{"compound": "Si0.5Ge0.5(100) with Si–OH and Ge–H on every dimer, alternating sides along the dimer row", "system": "O atom (in CO; bonded to C) of reacted CO (inserted into a surface Ge-Si bond), θ = 0.82 nm⁻²", "method": "r2SCAN ΔSCF on r2SCAN+rVV10 geometries", "remark": "not checked against measurements; one random arrangement of the alloy; other products may be lower", "initial-state part of the O 1s shift (relative to O bonded to C in gaseous CO) [eV]": -2.37}
{"compound": "TiN(111), with a full layer of NH in the places of the next N", "system": "O atom (in H2O, which has no bond to the surface; bonded to 2 H; accepting an H bond from N, donating an H bond to O) of reacted H2O2 (split into O (on Ti) and H2O (with no bond to the surface)), coverage 1.08 per nm²", "method": "r2SCAN ΔSCF on r2SCAN+rVV10 geometries", "remark": "not checked against measurements; an idealized termination; other products may be lower", "initial-state part of the O 1s shift (relative to O bonded to H and O in gaseous H2O2, after adding the adsorbate-free surface's work function) [eV]": -3.29}
{"compound": "pristine surface of amorphous Al2O3", "system": "O atom (bonded to C) of intact adsorbed CO, θ = 0.90 nm⁻²", "method": "r2SCAN ΔSCF on r2SCAN+rVV10 geometries", "remark": "one small patch, and a learned potential made the glass", "initial-state part of the O 1s shift (relative to the substrate's own line) [eV]": 4.24}
{"compound": "hydroxylated hexagonal La2O3(0001), with 10.0 OH per nm²", "system": "surface O atom (bonded to 3 La, and to Hf of the adsorbate; 0.3 Å below the adsorbate-free surface's top heavy atom) beside the adsorbed product of the step O-Hf(NEtMe)3* + H2O → O-Hf(NEtMe)2(OH)* + HNEtMe (earlier: Hf(NEtMe)4 binds at O-H and loses NEtMe as HNEtMe), coverage 0.83 per nm²", "method": "r2SCAN ΔSCF on r2SCAN+rVV10 geometries", "remark": "its lab check passed, but had no case like this; one of several forms of this termination; the surface is metastable, as it has a lower form; the substrate's O line converged slowly; the product may have lower forms", "initial-state part of the O 1s shift (relative to the substrate's own line) [eV]": 0.07}
{"compound": "amorphous Al2O3/amorphous InGaZn4O7 heterostructure", "system": "O atom (bonded to 3 Zn at 1.96 to 2.04 Å and 1 In at 2.14 Å; 2.9 Å from the defect's centre; 2.8 Å into the amorphous InGaZn4O7 from the interface) at an O vacancy with added N (charge 0; spin moment 1 μB; 2.2 Å into the amorphous InGaZn4O7 from the interface) in a stack", "method": "PBEsol ΔSCF on HSE06 geometries", "remark": "atoms' shifts narrowly missed their lab check; one small model of the interface", "initial-state part of the O 1s shift (relative to the same atom without the defect) [eV]": 0.19, "final-state (screening) part of the O 1s shift (relative to the same atom without the defect) [eV]": -0.28}
{"compound": "SiO2/Si(001) interface at a compressive biaxial strain of 1.5%", "system": "added O atom (bonded to 2 Si at 1.61 to 1.62 Å with an angle of 157°; 4.1 Å into the amorphous SiO2 from the interface) at interstitial O (charge -1; spin moment 1 μB; 4.1 Å into the amorphous SiO2 from the interface) in a stack", "method": "PBEsol ΔSCF on HSE06 geometries", "remark": "atoms' shifts narrowly missed their lab check; one small model of the interface; includes a wider rearrangement of the stack; atoms move off their sites; a lower structure may be missing; not converged with the cell's size", "initial-state part of the O 1s shift (relative to the mean line inside the amorphous SiO2 without the defect) [eV]": -0.28}
{"compound": "ZrSiO4", "space_group": "I41/amd", "system": "P on Si's site next to a vacancy of Zr, charge -1, atom: O with 1 O at 1.49 Å and 1 Si at 1.70 Å, 1.9 Å from the defect", "method": "r2SCAN ΔSCF", "remark": "such values missed their lab check", "initial-state part of the O 1s shift (relative to the perfect crystal) [eV]": 1.85}
{"compound": "clean monoclinic HfO2(001) surface", "system": "O atom (bonded to H and O; donating an H bond to O) of intact adsorbed H2O2, θ = 0.95 nm⁻²", "method": "r2SCAN ΔSCF on r2SCAN+rVV10 geometries", "remark": "its lab check passed, but had no case like this; the surface is metastable, as it has a lower form; at best metastable, as a reacted form is lower; a bond of the surface opens", "initial-state part of the O 1s shift (relative to the substrate's own line) [eV]": 2.08}
{"compound": "β-Si3N4 (0001) facet functionalized with NH2 at 6.0/nm² and NH at 6.0/nm²", "system": "O atom (in a molecule with no bond to the surface; bonded to C; one of 6 alike) of intact adsorbed dicobalt hexacarbonyl tert-butylacetylene, θ = 0.67 nm⁻²", "method": "r2SCAN ΔSCF on r2SCAN+rVV10 geometries", "remark": "not checked against measurements", "initial-state part of the O 1s shift (relative to O bonded to C in gaseous CCTBA) [eV]": -0.22}
{"compound": "rock-salt MgO", "system": "Ni-on-Mg substitution, charge +2, atom: O with 1 Ni at 1.93 Å and 5 Mg at 2.12 to 2.35 Å, 1.9 Å from the defect", "method": "r2SCAN ΔSCF", "remark": "such values missed their lab check", "initial-state part of the O 1s shift (relative to the perfect crystal) [eV]": 2.04}
{"compound": "hydroxylated w-ZnO(0001) with a bridging OH coverage of 5.6 nm⁻²", "system": "O atom (bonded to O and 2 Zn of the surface) of adsorbed atomic O, θ = 0.92 nm⁻²", "method": "r2SCAN ΔSCF on r2SCAN+rVV10 geometries", "remark": "the slab has an unscreened polarization field; the slab's own field lowers the top's lines by roughly 0.2 eV against the substrate's; a bond of the surface opens", "initial-state part of the O 1s shift (relative to the substrate's own line) [eV]": 0.86}
{"compound": "amorphous Al2O3/amorphous InGa3Zn2O8 heterostructure", "system": "O atom (bonded to 1 H at 1.00 Å, 1 Ga at 1.84 Å and 1 Zn at 2.02 Å; bonded to the added H; 0.7 Å into the amorphous InGa3Zn2O8 from the interface) at N on O's site with added H (charge +4; spin moment 2 μB; 0.4 Å into the amorphous InGa3Zn2O8 from the interface) in a stack", "method": "PBEsol ΔSCF on HSE06 geometries", "remark": "atoms' shifts narrowly missed their lab check; one small model of the interface; includes a wider rearrangement of the stack; an unsure alignment", "initial-state part of the O 1s shift (relative to the mean line inside the amorphous InGa3Zn2O8 without the defect) [eV]": 0.82, "final-state (screening) part of the O 1s shift (relative to the mean line inside the amorphous InGa3Zn2O8 without the defect) [eV]": 0.79}